Calculated properties

Cu4O(SeO3)3 (P-1) / r2SCAN+U / net moment 0.00 μB/atom
AsCa₂Ge₃Ni₄ (P4mm) / r2SCAN meta-GGA / absorption of a small sphere in water (400 to 700 nm) 20 μm²/μm³ / absorption of a small sphere in water (700 to 1350 nm) 9.8 μm²/μm³
ScIr₄B (scandium iridium boride) (P6/mmm) / r2SCAN meta-GGA / plasma frequency 3.55 eV / rms Fermi velocity 3.27 ×10⁵ m/s / resistivity times mean free path 14.1 ×10⁻¹⁶ Ω m² / lowest plasma frequency 3.20 eV / highest plasma frequency 4.16 eV / resistivity times mean free path along best axis 10.2 ×10⁻¹⁶ Ω m²
MgCo4O8 (C2/m) / r2SCAN+U shifted to the HSE06 gap / refractive index at 589 nm (nearly perpendicular to the ab plane) 2.62 / refractive index at 589 nm (at 9° from a) 2.92 / refractive index at 589 nm (along b) 2.99
MoRhPt intermetallic (I4mm) / r2SCAN meta-GGA / states at the Fermi level 0.71 per eV per atom
PaCu5 (F-43m) / r2SCAN with spin–orbit coupling / valence spin splitting 160 meV / conduction spin splitting 18 meV
Hf₆ZnAs₂ (hafnium zinc arsenide) (P6̄2m) / r2SCAN meta-GGA / calculated band gap with spin-orbit coupling 0.00 eV
HfTaTe4 (P2/m) / r2SCAN+rVV10 / energy of formation -0.65 eV/atom
ZrTaP (zirconium tantalum phosphide) (Pnma) / r2SCAN meta-GGA / interband ε2 (3 eV) 15 / interband ε2 (5 eV) 12
HfFe2P2 (P-3m1) / r2SCAN meta-GGA / largest spin moment within a sphere 1.93 μB
C₂H₁₂F₅N₆Sb (C2/m) / r2SCAN+rVV10 / electron density of states mass 1.6 m_e / effective density of conduction states at 300 K 5.2e+19 per cm³ / distance to the next conduction band 0.36 eV / hole mass 11 m_e / hole density of states mass 11 m_e / effective density of valence states at 300 K 8.9e+20 per cm³
Na₅AgAs₂ (sodium silver arsenide) (P6₃/mmc) / r2SCAN+rVV10 / electron mass (in the ab plane) 0.26 m_e / electron mass (along c) 0.17 m_e
Sr₂AgAl₇ intermetallic (P4̄m2) / r2SCAN meta-GGA / states at the Fermi level 0.25 per eV per atom
NaErCl₄ (sodium erbium chloride) (P2/c) / r2SCAN+rVV10 / mean electron mass 1.80 m_e
SrZnP₂ (strontium zinc phosphide) (Pnma) / r2SCAN meta-GGA / elastic constant (C11) 106 GPa / elastic constant (C12) 26.0 GPa / elastic constant (C13) 33.9 GPa / elastic constant (C22) 146 GPa / elastic constant (C23) 24.6 GPa / elastic constant (C33) 117 GPa
Ba₂PdAuSb₂ (barium palladium gold antimonide) (P6̄m2), 121Sb Mössbauer spectrum / r2SCAN+rVV10 / mean isomer shift against InSb 1.23 mm/s
YHf₂Co₂ intermetallic (I4/mmm) / r2SCAN meta-GGA / interband ε2 (3 eV) 16 / interband ε2 (5 eV) 9.5
Rb₂MgHf₂Se₆ (rubidium magnesium hafnium selenide) (C2/m) / r2SCAN+rVV10 / field gradient Vzz (Rb) -6.05 ×10²¹ V/m² / field gradient's asymmetry (Rb) 0.09 / quadrupole coupling size (Rb) 19.5 MHz / highest NQR line (Rb) 9.78 MHz / field gradient Vzz (Mg) -0.139 ×10²¹ V/m² / field gradient's asymmetry (Mg) 0.42
Cs₃Ca₂PuCl₉ (cesium calcium plutonium chloride) (P3̄m1) / r2SCAN+rVV10 / electron mass (in the ab plane) 2.6 m_e / electron mass (along c) 2.6 m_e
Ag₂InAl intermetallic (Pmm2) / r2SCAN meta-GGA / states at the Fermi level per eV per atom of its element (Ag 4d) 0.052 / states at the Fermi level per eV per atom of its element (In 5s) 0.086 / states at the Fermi level per eV per atom of its element (In 5p) 0.28 / states at the Fermi level per eV per atom of its element (Al 3p) 0.30
Cu₃Cr₄O₁₂ (copper chromium oxide) (Im3̄) / r2SCAN+U / quadrupole coupling size (Cr) 14.9 MHz / highest NQR line (Cr) 8.27 MHz / field gradient Vzz (O) -10.4 ×10²¹ V/m² / field gradient's asymmetry (O) 0.50 / quadrupole coupling size (O) 6.44 MHz / highest NQR line (O) 1.85 MHz
Rb₃Be₂PaO₆ (rubidium beryllium protactinium oxide) (P3̄m1) / r2SCAN meta-GGA / volume 17.2 Å³/atom
Sr₂YAlS₅ (strontium yttrium aluminum sulfide) (Cmc2₁) / r2SCAN meta-GGA / electron density of states mass 0.61 m_e / effective density of conduction states at 300 K 1.2e+19 per cm³ / distance to the next conduction band 0.45 eV / hole mass 1.1 m_e / hole density of states mass 1.4 m_e / effective density of valence states at 300 K 4.2e+19 per cm³
C₂₀H₂₆N₄ (P1̄) / HSE06 hybrid DFT / calculated band gap 4.91 eV